Simulation summary

Formula & Space group & Case & Functional & E$_f$ (unrelaxed) [eV] & Change in net magnetic moment [Bohr magnetons] \\
\hline
sigma-phase Nb$_2$Al & - & neutral Nb monovacancy (V$_\text{Nb}$), site 8j at 0.18 0.18 0.25, Nb-rich & r2SCAN & 3.08 & 0.0 \\
Sr2GaSbO6 & I4/m & neutral Sb vacancy, Sb-rich & r2SCAN & 13.54 & 1 \\